Calculated properties

We ran r²SCAN with semicore states on an O atom (bonded to 2 In and 1 Zn at 1.94 to 2.16 Å) in low-density amorphous InGaZnO₄ (5.24 g/cm³) (defect-free, melt-quenched sample 4) (remark: such values missed their lab check; a learned potential made the glass) and found that its quadrupole coupling C_Q of ¹⁷O is 3.46 MHz.

When the band of the Si-F stretch of F bonded to Si (mixed with the motion of the slab's own bonds; 4 modes per cell) on a-SiO₂ with an areal F density of 4.1 atoms nm⁻² (in-plane cell area of 1.5 nm²) is calculated with PBEsol (remark: one small patch, and a learned potential made the glass), the mean length of the stretching bonds is 1.580 Å.

When an unsupported (110) nanosheet comprising 8 cationic layers of m-HfO₂ (P21/c) (uncapped, biaxial strain: +1.5%) is calculated with r²SCAN+rVV10 (remark: this method missed its lab check), the change from the bulk in the spacing between cation layers 1 and 2 (counted from the surface, mean of both faces) is -17.6 %, the change from the bulk in the spacing between cation layers 2 and 3 (counted from the surface, mean of both faces) is 7.6 %, the change from the bulk in the spacing between cation layers 3 and 4 (counted from the surface, mean of both faces) is -5.6 % and the change from the bulk in the spacing between cation layers 4 and 5 (counted from the surface, mean of both faces) is 3.1 %.

When P on O's site at the inversion domain boundary of the type IDB* on (10-10) in ZnO (P63mc) (charge -1) is calculated with HSE06 on r²SCAN geometries (remark: not checked against measurements), the segregation energy (on the site nearest the fault plane, negative if bound) is 0.099 eV and the segregation energy (on the lowest site near the fault, negative if bound) is -0.023 eV.

When a Cl atom (bonded to Mo; one of 2 alike) of intact adsorbed MoCl5 on Ru(0001), with a quarter layer of O in hcp hollows (2×2) (coverage 0.99 per nm²) is calculated with r²SCAN ΔSCF on r²SCAN+rVV10 geometries (remark: not checked against measurements; at best metastable, as a reacted form is lower), the core-level Cl 2p3/2 binding-energy shift (relative to Cl bonded to H in gaseous HCl, after adding the adsorbate-free surface's work function) is -5.21 eV, the initial-state part of the Cl 2p3/2 shift (relative to Cl bonded to H in gaseous HCl, after adding the adsorbate-free surface's work function) is -1.28 eV and the final-state (screening) part of the Cl 2p3/2 shift (relative to Cl bonded to H in gaseous HCl, after adding the adsorbate-free surface's work function) is -3.93 eV.

We ran RPBE on r²SCAN+rVV10 geometries on (111)-oriented TiN with one NH on every N site of the next growth layer (remark: an idealized termination) and found that its work function is 2.39 eV.

We ran r²SCAN with spin–orbit coupling + a Boltzmann size-effect model on Li₂AuIn (No. 216) (no grain boundaries, completely diffuse surface scattering, orientation average) (remark: not checked against measurements; its bulk resistivity comes from a calculation that missed its lab check) and found that its square-wire resistivity at 295 K (5 nm wide) is 28.7 μΩ cm, its square-wire resistivity at 295 K (10 nm wide) is 18.9 μΩ cm, its square-wire resistivity at 295 K (20 nm wide) is 13.9 μΩ cm and its square-wire resistivity at 295 K (50 nm wide) is 11.1 μΩ cm.

When H₂O adsorbed on the Ir (111) facet is calculated with detailed balance with unit sticking on r²SCAN+rVV10//rev-vdW-DF2 (remark: the same calculation in rev-vdW-DF2 missed its lab check on binding energies), the log10 of the desorption rate constant in s⁻¹ (200 °C) is 8.2, the log10 of the desorption rate constant in s⁻¹ (300 °C) is 9.3 and the log10 of the desorption rate constant in s⁻¹ (400 °C) is 10.1.

When a layer of CO adsorbed on the (001) face of beta-Mo₂N terminated by both molybdenum and nitrogen (in-plane cell area 1.08 nm²) is calculated with RPBE//rev-vdW-DF2 (remark: not checked against measurements; the surface itself rearranges; at best metastable in rev-vdW-DF2), the mean adsorption energy per adsorbate (negative if bound) (14.8 per nm²) is -0.39 eV.

We ran HSE06-D3(BJ)//r²SCAN+rVV10 on the etch step CH3F(g) → CH3 (on 1 O) + F (on 1 Al) (CH3F breaking its C-F bond) on clean α-Al₂O₃(0001) surface (surface area of 1.37 nm² per cell) (remark: not checked against measurements) and found that its activation barrier (from the adsorbed state) is 1.34 eV, its transition-state energy (relative to the separated reactants) is 0.35 eV and its reverse barrier is 2.23 eV.

When the band of the antisymmetric deformation of CH3 bonded to Si (6 modes per cell) at the reacting site after the step Ge-H* + SiMe3(NMe2) → Ge-SiMe3* + HNMe2 on Ge(100)-(2×1) with the dangling bond of each dimer atom saturated by H (in-plane cell area of 1.3 nm²) is calculated with r²SCAN+rVV10 (remark: the product may have lower forms), the harmonic wavenumber (intensity-weighted mean) is 1439 cm-1 and the harmonic wavenumber with D in place of H is 1039 cm-1.

We ran HSE06 on r²SCAN geometries on Si₃Ge:Sb (P-4m2, 12.5% of Ge sites, [Sb] = 1.5×10²¹ cm⁻³) (ordered-alloy model without spin-orbit coupling, periodic arrangement of neutral dopant atoms, undoped bulk r2SCAN cell dimensions) (remark: this method missed its lab check) and found that its optical effective mass (undoped host with as many electrons in rigid bands) is 0.446 m_e and its unscreened plasma energy (undoped host with as many electrons in rigid bands) is 2.16 eV.

When the mean line of the regular O atoms inside the amorphous SiO2 on the channel's lower face in a stack of HfO₂/nitrided SiO₂/Si(001) is calculated with PBEsol ΔSCF on HSE06 geometries (remark: one small model of the interface; includes this model's interface dipole), the core-level O 1s binding energy (from the valence band maximum of Si, calibrated to one measured line) is 532.50 eV.

When missing oxygen atom in amorphous In-Ga-Zn oxide with In, Ga and Zn in the atomic ratio 1:3:6 (sample mean) is calculated with DD-PBE0 (remark: a learned potential made the glass; not checked against measurements), the transition level below conduction band (+2/0, between each charge's most stable site) is 0.49 eV.